First-principles data

[DFT-LDA] PtAu in Cmmm, (100) surface, 6.9 Å film: vacuum work function = 5.16 eV
[vdW-DF-C09] rhombohedral NbBSe in #166, two-dimensional crystal, 2-layer: vacuum work function = 5.08 eV
[HSE06 hybrid DFT] PtGaSi in P4/nmm, (101) surface, 10.1 Å film: vacuum work function = 4.84 eV
[HSE06 hybrid DFT] Hf4S7Se, neutral vacancy on the S sublattice (site 4 of 7) in a sheet, simulation box of 36 atoms (remark: doubtful): vacuum work function = 4.74 eV
[r2SCAN+rVV10] VSn2Se6 in R-3, sheet, 2 layers (remark: doubtful): vacuum work function = 5.89 eV
[DFT (PBEsol)] monoclinic Cu3Pd2Y2 in #12, (100) surface, 8.9 Å thick: vacuum work function = 3.41 eV
[HSEsol] Zn3TiZr2, (101)-cut slab, approximately 12 Å thick, {310} in cubic notation: vacuum work function = 4.01 eV
[DFT (PBEsol)] orthorhombic TiScGe4 in #38, (010) surface, 7.5 Å thick: vacuum work function = 4.32 eV
[HISS] Pt3Cu4 in R3m, (11-20) surface, 4.0 Å film: vacuum work function = 4.80 eV
[DFT (PBEsol)] tetragonal InPt8 in #139, (100) surface, 8.4 Å thick: vacuum work function = 5.33 eV
[r2SCAN+SOC] orthorhombic AlAu2Pd3 in #65, (010) surface, 18.6 Å thick: vacuum work function = 4.94 eV
[DFT (PBEsol)] Mn2Ge in P63/mmc, (10-10) surface, 7.1 Å film: vacuum work function = 4.13 eV
[HSE06 hybrid DFT] tetragonal FeZr3 in #123, (110) surface, 4.5 Å thick: vacuum work function = 3.72 eV
[DFT (PBEsol)] AsP, neutral As vacancy in a sheet, 32-atom cell (remark: doubtful: a missing or small moment may come from starting with too little spin, or none): vacuum work function = 5.43 eV
[HSE06 hybrid DFT] hexagonal Cu4Mn3Ge2 in #189, (10-10) surface, 17.9 Å thick: vacuum work function = 4.24 eV
[DFT-LDA] tetragonal Al3NiRh2 in #123, (101) surface, 11.2 Å thick: vacuum work function = 4.07 eV
[DFT-LDA] GeTiTe3, two-dimensional crystal (remark: doubtful): vacuum work function = 4.80 eV
[r2SCAN+SOC] RuPdGa2 in Fm-3m, (110) surface, 4.3 Å film: vacuum work function = 4.66 eV
[DFT-LDA] Sr2Ca2Zn3 in R-3m, (10-11) surface, 8.9 Å film: vacuum work function = 2.95 eV
[DFT (PBEsol)] Pd4Au3Sn in I4/mmm, (100) surface, 6.3 Å film: vacuum work function = 5.04 eV
[DFT (PBEsol)] monoclinic BiO2 in #15, (110) surface, 15.4 Å thick: vacuum work function = 5.39 eV
[HSE06 hybrid DFT] Ta3Mo2 in I4/mmm, (110) surface, 6.8 Å film: vacuum work function = 4.77 eV
[mBEEF] orthorhombic NbTe3 in #63, two-dimensional crystal, 1L: vacuum work function = 5.11 eV
[r2SCAN meta-GGA] tetragonal Pt8Ir in #139, (110) surface, 11.7 Å thick: vacuum work function = 5.71 eV